Simulation summary

reaction Rh(hfac)(CO)2(g) + 7/8 O2(g) → Rh(s) + 5/4 CF4(g) + 23/4 CO(g) + HF(g), hfac: hexafluoroacetylacetonate by RPBE//rev-vdW-DF2 (remark: this method missed its lab check, putting depositions too far uphill) => ZPE-uncorrected reaction energy (electronic energies only) -0.32 eV, thermodynamic driving force as ΔG of reaction at 200 °C, each gas at 1 bar -5.25 eV, thermodynamic driving force as ΔG of reaction at 300 °C, each gas at 1 bar -6.18 eV, thermodynamic driving force as ΔG of reaction at 400 °C, each gas at 1 bar -7.10 eV
reaction Co(Me-amd)2(g) + 7/4 BH3(g) → Co(s) + 7/4 BH2N(C(CH3)(NCH3))(CH3)(g) + 1/4 N2(g) + CH4(g), Me-amd: N,N'-dimethylacetamidinate by RPBE//rev-vdW-DF2 (remark: this method missed its lab check, putting depositions too far uphill) => ZPE-uncorrected reaction energy (electronic energies only) -4.76 eV, thermodynamic driving force as ΔG of reaction at 200 °C, each gas at 1 bar -4.56 eV, thermodynamic driving force as ΔG of reaction at 300 °C, each gas at 1 bar -4.55 eV, thermodynamic driving force as ΔG of reaction at 400 °C, each gas at 1 bar -4.54 eV
overall reaction Zr(N(CH3)2)4(g) + 2 SiH3CH3(g) → ZrSi2(s) + 4 CH3NCH2(g) + 4 H2(g) + 2 CH4(g) by r²SCAN+rVV10//rev-vdW-DF2 (remark: this method missed its lab check, putting depositions too far uphill) => ZPE-uncorrected reaction energy (electronic energies only) 4.26 eV, thermodynamic driving force as ΔG of reaction at 200 °C, each gas at 1 bar -0.54 eV, thermodynamic driving force as ΔG of reaction at 300 °C, each gas at 1 bar -1.41 eV, thermodynamic driving force as ΔG of reaction at 400 °C, each gas at 1 bar -2.28 eV
the reaction Ru(PhEt)(chd)(g) + 28 H2O(g) → Ru(s) + 14 CO2(g) + 37 H2(g), PhEt: ethylbenzene, chd: 1,3-cyclohexadiene by rev-vdW-DF2 (remark: this method missed its lab check, putting depositions too far uphill) => ZPE-uncorrected reaction energy (electronic energies only) 12.92 eV, thermodynamic driving force as ΔG of reaction at 200 °C, each gas at 1 bar -4.93 eV, thermodynamic driving force as ΔG of reaction at 300 °C, each gas at 1 bar -7.28 eV, thermodynamic driving force as ΔG of reaction at 400 °C, each gas at 1 bar -9.74 eV
the reaction MoOCl4(g) + 3 SiH3CH3(g) → MoSi2(s) + SiCl4(g) + CO(g) + 6 H2(g) + 2 CH3(g) by optB88-vdW//rev-vdW-DF2 (remark: this method missed its lab check, putting depositions too far uphill) => ZPE-uncorrected reaction energy (electronic energies only) 3.25 eV, thermodynamic driving force as ΔG of reaction at 200 °C, each gas at 1 bar -0.71 eV, thermodynamic driving force as ΔG of reaction at 300 °C, each gas at 1 bar -1.39 eV, thermodynamic driving force as ΔG of reaction at 400 °C, each gas at 1 bar -2.08 eV
the reaction 1/2 [ScCl3]2(g) + 5/6 Si3H8(g) → ScSi(s) + 3/2 SiCl2(g) + 10/3 H2(g) by r²SCAN+rVV10//rev-vdW-DF2 (remark: this method missed its lab check, putting depositions too far uphill) => ZPE-uncorrected reaction energy (electronic energies only) 3.60 eV, thermodynamic driving force as ΔG of reaction at 200 °C, each gas at 1 bar 1.54 eV, thermodynamic driving force as ΔG of reaction at 300 °C, each gas at 1 bar 1.16 eV, thermodynamic driving force as ΔG of reaction at 400 °C, each gas at 1 bar 0.78 eV
gas–solid reaction Pt(CH3)2(CO)2(g) + O2(g) -> Pt(s) + 4 CO(g) + 3 H2(g) by r²SCAN+rVV10//rev-vdW-DF2 (remark: this method missed its lab check, putting depositions too far uphill) => ZPE-uncorrected reaction energy (electronic energies only) 0.31 eV, thermodynamic driving force as ΔG of reaction at 200 °C, each gas at 1 bar -3.41 eV, thermodynamic driving force as ΔG of reaction at 300 °C, each gas at 1 bar -4.04 eV, thermodynamic driving force as ΔG of reaction at 400 °C, each gas at 1 bar -4.67 eV
reaction 1/3 [CuCl]3(g) + 1/2 chd(g) → Cu(s) + 1/2 C6H6(g) + HCl(g), chd: 1,3-cyclohexadiene by RPBE//rev-vdW-DF2 (remark: this method missed its lab check, putting depositions too far uphill) => ZPE-uncorrected reaction energy (electronic energies only) -0.14 eV, thermodynamic driving force as ΔG of reaction at 200 °C, each gas at 1 bar -0.57 eV, thermodynamic driving force as ΔG of reaction at 300 °C, each gas at 1 bar -0.64 eV, thermodynamic driving force as ΔG of reaction at 400 °C, each gas at 1 bar -0.71 eV
reaction Ti(CH3CH(CH3)O)4(g) + (CH3)2NNH2(g) → TiN(s) + 3 CH3C(CH3)O(g) + CH3CH2CH3(g) + HN(CH3)2(g) + 1/2 H2(g) + H2O(g) by optB88-vdW//rev-vdW-DF2 (remark: this method missed its lab check, putting depositions too far uphill) => ZPE-uncorrected reaction energy (electronic energies only) 1.38 eV, thermodynamic driving force as ΔG of reaction at 200 °C, each gas at 1 bar -2.50 eV, thermodynamic driving force as ΔG of reaction at 300 °C, each gas at 1 bar -3.22 eV, thermodynamic driving force as ΔG of reaction at 400 °C, each gas at 1 bar -3.92 eV
reaction 31 Ni(EtCp)2(g) + 12 SiHCl3(g) + 167 H2(g) → Ni31Si12(s) + 217 C2H4(g) + 36 HCl(g) by RPBE//rev-vdW-DF2 (remark: this method missed its lab check, putting depositions too far uphill) => ZPE-uncorrected reaction energy (electronic energies only) 4.95 eV, thermodynamic driving force as ΔG of reaction at 200 °C, each gas at 1 bar -36.67 eV, thermodynamic driving force as ΔG of reaction at 300 °C, each gas at 1 bar -48.48 eV, thermodynamic driving force as ΔG of reaction at 400 °C, each gas at 1 bar -59.55 eV
reaction 14 Mo2N(s) + Mo(CO)6(g) → 6 Mo2C(s) + 3 MoO2(s) + 14 MoN(s) by rev-vdW-DF2 (remark: this method missed its lab check, putting depositions too far uphill) => ZPE-uncorrected reaction energy (electronic energies only) -12.94 eV, thermodynamic driving force as ΔG of reaction at 200 °C, each gas at 1 bar -10.34 eV, thermodynamic driving force as ΔG of reaction at 300 °C, each gas at 1 bar -9.77 eV, thermodynamic driving force as ΔG of reaction at 400 °C, each gas at 1 bar -9.19 eV
the reaction Mo(acac)3(g) + 15/16 Si2H6(g) → Mo(s) + 15/8 SiH3OC(CH3)(CHC(CH3)(O))(g) + 9/16 CH2CCHCCH(g) + 9/16 CH3CHO(g) + 27/16 HCHO(g), acac: acetylacetonate by RPBE//rev-vdW-DF2 (remark: this method missed its lab check, putting depositions too far uphill) => ZPE-uncorrected reaction energy (electronic energies only) 4.15 eV, thermodynamic driving force as ΔG of reaction at 200 °C, each gas at 1 bar 1.57 eV, thermodynamic driving force as ΔG of reaction at 300 °C, each gas at 1 bar 1.08 eV, thermodynamic driving force as ΔG of reaction at 400 °C, each gas at 1 bar 0.60 eV
the reaction HfCp2Cl2(g) + 15/8 SiH3Cl(g) → HfSi(s) + 13/8 CpH(g) + 7/8 SiCl2(g) + 15/16 C2H4(g) + 17/8 HCl(g) by optB88-vdW//rev-vdW-DF2 (remark: this method missed its lab check, putting depositions too far uphill) => ZPE-uncorrected reaction energy (electronic energies only) 4.99 eV, thermodynamic driving force as ΔG of reaction at 200 °C, each gas at 1 bar 3.09 eV, thermodynamic driving force as ΔG of reaction at 300 °C, each gas at 1 bar 2.68 eV, thermodynamic driving force as ΔG of reaction at 400 °C, each gas at 1 bar 2.29 eV
reaction 2 Ni(iPr-amd)2(g) + 3/2 SiH3Cl(g) → Ni2Si(s) + 4 CH3CH(CH3)NC(CH3)NC(CH3)CH3(g) + 1/2 SiHCl3(g) + 4 H2(g), iPr-amd: N,N'-diisopropylacetamidinate by rev-vdW-DF2 (remark: this method missed its lab check, putting depositions too far uphill) => ZPE-uncorrected reaction energy (electronic energies only) -0.32 eV, thermodynamic driving force as ΔG of reaction at 200 °C, each gas at 1 bar -4.84 eV, thermodynamic driving force as ΔG of reaction at 300 °C, each gas at 1 bar -5.63 eV, thermodynamic driving force as ΔG of reaction at 400 °C, each gas at 1 bar -6.42 eV
reaction 26 TiSi(s) + Ti(N(CH3)2)3Cp(g) → 13 TiSi2(s) + 11 TiC(s) + 3 TiN(s) + 23/2 H2(g) by r²SCAN+rVV10//rev-vdW-DF2 (remark: this method missed its lab check, putting depositions too far uphill) => ZPE-uncorrected reaction energy (electronic energies only) -8.44 eV, thermodynamic driving force as ΔG of reaction at 200 °C, each gas at 1 bar -16.96 eV, thermodynamic driving force as ΔG of reaction at 300 °C, each gas at 1 bar -18.16 eV, thermodynamic driving force as ΔG of reaction at 400 °C, each gas at 1 bar -19.38 eV
reaction 7/2 [AlCl3]2(g) + ZrF4(g) + 21/2 H2(g) → ZrAl3(s) + 4 AlF(g) + 21 HCl(g) by RPBE//rev-vdW-DF2 (remark: this method missed its lab check, putting depositions too far uphill) => ZPE-uncorrected reaction energy (electronic energies only) 28.22 eV, thermodynamic driving force as ΔG of reaction at 200 °C, each gas at 1 bar 20.76 eV, thermodynamic driving force as ΔG of reaction at 300 °C, each gas at 1 bar 19.26 eV, thermodynamic driving force as ΔG of reaction at 400 °C, each gas at 1 bar 17.78 eV
reaction of gaseous Ni(CH2CHCH2)2 with 4 SiH2I2(g) to give solid NiSi2, 2 SiI4(g), 2 CH3CHCH2(g) and 3 H2(g) by r²SCAN+rVV10//rev-vdW-DF2 (remark: this method missed its lab check, putting depositions too far uphill) => ZPE-uncorrected reaction energy (electronic energies only) -3.06 eV, thermodynamic driving force as ΔG of reaction at 200 °C, each gas at 1 bar -3.84 eV, thermodynamic driving force as ΔG of reaction at 300 °C, each gas at 1 bar -4.02 eV, thermodynamic driving force as ΔG of reaction at 400 °C, each gas at 1 bar -4.20 eV
reaction 2 Al(CH3)3(g) + WO2Cl2(g) → W(s) + 2 AlCl(g) + 2 CO(g) + 3 H2(g) + 4 CH3(g) by optB88-vdW//rev-vdW-DF2 (remark: this method missed its lab check, putting depositions too far uphill) => ZPE-uncorrected reaction energy (electronic energies only) 12.82 eV, thermodynamic driving force as ΔG of reaction at 200 °C, each gas at 1 bar 6.89 eV, thermodynamic driving force as ΔG of reaction at 300 °C, each gas at 1 bar 5.86 eV, thermodynamic driving force as ΔG of reaction at 400 °C, each gas at 1 bar 4.83 eV
reaction 3 HfSi(s) + SiCl4(g) → 2 HfSi2(s) + HfCl4(g) by RPBE//rev-vdW-DF2 (remark: this method missed its lab check, putting depositions too far uphill) => ZPE-uncorrected reaction energy (electronic energies only) -1.27 eV, thermodynamic driving force as ΔG of reaction at 200 °C, each gas at 1 bar -1.44 eV, thermodynamic driving force as ΔG of reaction at 300 °C, each gas at 1 bar -1.47 eV, thermodynamic driving force as ΔG of reaction at 400 °C, each gas at 1 bar -1.51 eV
the reaction Ni(acac)2(g) + 3 O2(g) → Ni(s) + 10 CO(g) + 7 H2(g), acac: acetylacetonate by optB88-vdW//rev-vdW-DF2 (remark: this method missed its lab check, putting depositions too far uphill) => ZPE-uncorrected reaction energy (electronic energies only) 1.22 eV, thermodynamic driving force as ΔG of reaction at 200 °C, each gas at 1 bar -9.61 eV, thermodynamic driving force as ΔG of reaction at 300 °C, each gas at 1 bar -11.47 eV, thermodynamic driving force as ΔG of reaction at 400 °C, each gas at 1 bar -13.33 eV
reaction Co(EtCp)2(g) + AlH(CH3)2(g) → CoAl(s) + 2 cyclo[C(CHCH3)CHCHCHCH](g) + 1/2 H2(g) + 2 CH4(g) by rev-vdW-DF2 (remark: this method missed its lab check, putting depositions too far uphill) => ZPE-uncorrected reaction energy (electronic energies only) -0.98 eV, thermodynamic driving force as ΔG of reaction at 200 °C, each gas at 1 bar -2.50 eV, thermodynamic driving force as ΔG of reaction at 300 °C, each gas at 1 bar -2.80 eV, thermodynamic driving force as ΔG of reaction at 400 °C, each gas at 1 bar -3.09 eV
reaction of RuF5(g) with 4 AlH(CH3)2(g) to give RuAl(s), 2 Al(CH3)2F(g), AlF3(g) and 4 CH4(g) by RPBE//rev-vdW-DF2 (remark: this method missed its lab check, putting depositions too far uphill) => ZPE-uncorrected reaction energy (electronic energies only) -16.12 eV, thermodynamic driving force as ΔG of reaction at 200 °C, each gas at 1 bar -16.14 eV, thermodynamic driving force as ΔG of reaction at 300 °C, each gas at 1 bar -16.23 eV, thermodynamic driving force as ΔG of reaction at 400 °C, each gas at 1 bar -16.31 eV
the reaction [Cu(iPr-amd)]2(g) → 2 Cu(s) + 15/2 C(s) + 2 N2(g) + 17/2 CH4(g), iPr-amd: N,N'-diisopropylacetamidinate by RPBE//rev-vdW-DF2 (remark: this method missed its lab check, putting depositions too far uphill) => ZPE-uncorrected reaction energy (electronic energies only) -5.37 eV, thermodynamic driving force as ΔG of reaction at 200 °C, each gas at 1 bar -12.48 eV, thermodynamic driving force as ΔG of reaction at 300 °C, each gas at 1 bar -13.78 eV, thermodynamic driving force as ΔG of reaction at 400 °C, each gas at 1 bar -15.06 eV
reaction [CuI]3(g) → 3 CuI(s) by RPBE//rev-vdW-DF2 (remark: this method missed its lab check, putting depositions too far uphill) => ZPE-uncorrected reaction energy (electronic energies only) 0.29 eV, thermodynamic driving force as ΔG of reaction at 200 °C, each gas at 1 bar 1.19 eV, thermodynamic driving force as ΔG of reaction at 300 °C, each gas at 1 bar 1.37 eV, thermodynamic driving force as ΔG of reaction at 400 °C, each gas at 1 bar 1.54 eV